Simulation summary

Crystal  System  Theory  Remark  ΔE$_{rxn}$ for the ligand-uptake step [eV]
α-AlF3(11-20)  reaction Al* + F* + SiH4(g) → AlH* + SiH3F(g) at a top Al atom (originally bonded to 5 F), 1.39 nm² cell  ωB97M-V//r2SCAN+rVV10  not checked against measurements  0.54
clean In$_{2}$O$_{3}$(111) slab with the bixbyite structure  reaction In(CF3COO)* + CF3COOH(g) → In(CF3COO)2* + H* (on O) at a top In atom (originally bonded to 5 O), periodic surface cell, 1.78 nm² in area  HSE06-D3(BJ)//r2SCAN+rVV10  not checked against measurements; a state may be metastable  -1.06
fluorinated β-Ga2O3(010), with 11.6 F per nm²  reaction Ga* + F* + HI(g) → GaI* + HF(g) at a top Ga atom (originally bonded to 3 F and 2 O), 1.37 nm² cell  ωB97M-V//r2SCAN+rVV10  not checked against measurements; the surface is metastable, as it has a lower form  -0.72
β-Si$_{3}$N$_{4}$(0001) surface terminated with 6.0 F and 6.0 NH per nm²  reaction Si* + F* + CH3OH(g) → Si(OCH3)* + HF(g) at a top Si atom (originally bonded to 3 N and 1 F), periodic surface cell, 1.50 nm² in area  RPBE//r2SCAN+rVV10  not checked against measurements  0.68
amorphous HfF4  reaction Hf* + F* + SiH4(g) → HfH* + SiH3F(g) at a top Hf atom (originally bonded to 6 F), 1.39 nm² cell  rev-vdW-DF2//r2SCAN+rVV10  not checked against measurements; one site of one small amorphous model  1.17
fluorinated monoclinic ZrO$_{2}$($\bar{1}$11) surface at a F coverage of 18.0 nm⁻²  reaction Zr(HCOO)2* + F* + HCOOH(g) → Zr(HCOO)3* + HF(g) at a top Zr atom (originally bonded to already come out onto the surface, 6.4 Å from its site, and has 6 F), for a reconstructed variant of the surface, lateral cell area 1.33 nm²  ωB97M-V//r2SCAN+rVV10  not checked against measurements; includes a rearrangement of the surface; the surface has many rebuilt forms, and lower ones may exist; the surface is metastable, as it has a lower form  -0.03
InF3(01-12)  reaction In(C2H5)* + F* + Zn(C2H5)2(g) → In(C2H5)2* + ZnF(C2H5)(g) at a top In atom (originally bonded to 6 F), 1.17 nm² cell  HSE06-D3(BJ)//r2SCAN+rVV10  not checked against measurements; a state may be metastable  0.80
fluorinated α-Al2O3(0001), with 10.2 F per nm²  reaction AlI2* + F* + HI(g) → AlI3* + HF(g) at a top Al atom (originally bonded to 3 F and 3 O), in a rebuilt form of the surface, 1.37 nm² cell  RPBE//r2SCAN+rVV10  not checked against measurements; a state may be metastable; the starting site has a lower form; the surface has many rebuilt forms, and lower ones may exist  1.52
GaN(0001), with three F for every four top Ga atoms  reaction GaCl* + F* + HCl(g) → GaCl2* + HF(g) at a top Ga atom (originally bonded to 3 N and 3 F), 1.40 nm² cell  ωB97M-V//r2SCAN+rVV10  not checked against measurements; the polar slab has an unscreened field  -0.41
(001) surface of CuCl$_{2}$  reaction Cu(HCOO)* + Cl* + HCOOH(g) → Cu(HCOO)2* + HCl(g) at a top Cu atom (originally bonded to 4 Cl), periodic surface cell, 1.67 nm² in area  rev-vdW-DF2//r2SCAN+rVV10  not checked against measurements; a lower magnetic state may exist; a state may be metastable; its electronic state is in doubt  0.61
amorphous HfO$_{2}$ (6.7 F nm⁻²)  reaction Hf(OCH3)* + F* + CH3OH(g) → Hf(OCH3)2* + HF(g) at a top Hf atom (originally bonded to 5 F and 1 O), periodic surface cell, 1.19 nm² in area  rev-vdW-DF2//r2SCAN+rVV10  not checked against measurements; one patch of a glass that a learned potential made; the surface is metastable, as it has a lower form  0.04
fivefold site on the (01$\bar{1}$2) surface of GaF$_{3}$  reaction Ga* + F* + C2H6(g) → Ga(C2H5)* + HF(g) at a top Ga atom (originally bonded to 5 F), periodic surface cell, 2.01 nm² in area  r2SCAN+rVV10  not checked against measurements; a state may be metastable  1.41
ZrF$_{4}$(100) in the β phase  reaction Zr(OiPr)* + F* + iPrOH(g) → Zr(OiPr)2* + HF(g) at a top Zr atom (originally bonded to 6 F), periodic surface cell, 1.54 nm² in area  HSE06-D3(BJ)//r2SCAN+rVV10  not checked against measurements; a state may be metastable  0.14
clean (100) surface of NiO  reaction Ni(OCH3)* + CH3OH(g) → Ni(OCH3)2* + H* (on O) at a top Ni atom (originally bonded to 5 O), periodic surface cell, 1.38 nm² in area  r2SCAN+rVV10  not checked against measurements; another spin state is close in energy  -1.30
α-cristobalite SiO$_{2}$(101) with an F coverage of 4.9 nm⁻²  reaction Si* + F* + HCOOH(g) → Si(HCOO)* + HF(g) at a top Si atom (originally bonded to 3 O and 1 F), periodic surface cell, 1.63 nm² in area  r2SCAN+rVV10  not checked against measurements  0.57
fluorinated w-ZnO(10$\bar{1}$0) (11.9 F/nm²)  reaction Zn* + PEt3(g) → Zn(PEt3)* at a top Zn atom (originally bonded to 4 F and 1 O), periodic surface cell, 1.34 nm² in area  ωB97M-V//r2SCAN+rVV10  not checked against measurements; a state may be metastable; the surface is metastable, as it has a lower form  -1.68
bare r-TiO$_{2}$(110) (r = rutile)  reaction Ti(hfac)2* + Hhfac(g) → Ti(hfac)3* + H* (on O) at a top Ti atom (originally bonded to 5 O), periodic surface cell, 1.15 nm² in area  RPBE//r2SCAN+rVV10  not checked against measurements; a state may be metastable; crowded by its periodic images; sensitive to the slab's thickness  1.50
(010) surface of YF$_{3}$  reaction Y(NMe2)* + F* + HNMe2(g) → Y(NMe2)2* + HF(g) at a top Y atom (originally bonded to 8 F), periodic surface cell, 1.66 nm² in area  RPBE//r2SCAN+rVV10  not checked against measurements; a state may be metastable  2.26
fluorinated monoclinic ZrO2(-111), with 18.0 F per nm²  reaction Zr* + F* + C2H6(g) → Zr(C2H5)* + HF(g) at a top Zr atom (originally bonded to already come out onto the surface, 6.4 Å from its site, and has 6 F), in a rebuilt form of the surface, 1.33 nm² cell  r2SCAN+rVV10  not checked against measurements; includes a rearrangement of the surface; the surface has many rebuilt forms, and lower ones may exist; the surface is metastable, as it has a lower form  2.26
amorphous AlOF  reaction Al* + F* + Hhfac(g) → Al(hfac)* + HF(g) at a top Al atom (originally bonded to 4 F and 2 O), for a reconstructed variant of the surface, lateral cell area 1.39 nm²  ωB97M-V//r2SCAN+rVV10  not checked against measurements; a state may be metastable; one site of one small amorphous model  -0.43
LaF3(0001)  reaction La* + F* + SiBr4(g) → LaBr* + SiFBr3(g) at a top La atom (originally bonded to 9 F), 1.33 nm² cell  RPBE//r2SCAN+rVV10  not checked against measurements  -0.40
δ-ZnCl2(100)  reaction Zn(NMe3)* + NMe3(g) → Zn(NMe3)2* at a top Zn atom (originally bonded to 4 Cl), 1.82 nm² cell  ωB97M-V//r2SCAN+rVV10  not checked against measurements; a state may be metastable; includes a rearrangement of the surface  -0.44
ZrF$_{4}$(100) in the β phase  reaction ZrCl2* + F* + HCl(g) → ZrCl3* + HF(g) at a top Zr atom (originally bonded to 6 F), periodic surface cell, 1.54 nm² in area  rev-vdW-DF2//r2SCAN+rVV10  not checked against measurements; a state may be metastable  0.59
clean Sc$_{2}$O$_{3}$(111) slab with the bixbyite structure  reaction Sc(HCOO)2* + HCOOH(g) → Sc(HCOO)3* + H* (on O) at a top Sc atom (originally bonded to 5 O), periodic surface cell, 1.67 nm² in area  rev-vdW-DF2//r2SCAN+rVV10  not checked against measurements; a state may be metastable; the last uptake includes an O atom's return to its site  -1.56
surface-fluorinated rutile-type SnO$_{2}$(110) with an areal F density of 9.3 nm⁻²  reaction Sn* + F* + CH4(g) → Sn(CH3)* + HF(g) at a top Sn atom (originally bonded to 5 O and 1 F), periodic surface cell, 1.29 nm² in area  r2SCAN+rVV10  not checked against measurements; a state may be metastable; sensitive to the slab's thickness  0.56
Rh(111) (one adatom)  reaction Rh(hfac)* + Hhfac(g) → Rh(hfac)2* + 0.5 H2(g) at the added Rh atom (originally bonded to 3 Rh), periodic surface cell, 1.55 nm² in area  rev-vdW-DF2//r2SCAN+rVV10  not checked against measurements; crowded by its periodic images; its electronic state is in doubt; r2SCAN+rVV10's magnetism here may be an artefact  -2.34
NiCl2(10-14)  reaction Ni* + DME(g) → Ni(DME)* (DME = 1,2-dimethoxyethane) at a top Ni atom (originally bonded to 5 Cl), 1.44 nm² cell  RPBE//r2SCAN+rVV10  not checked against measurements  0.32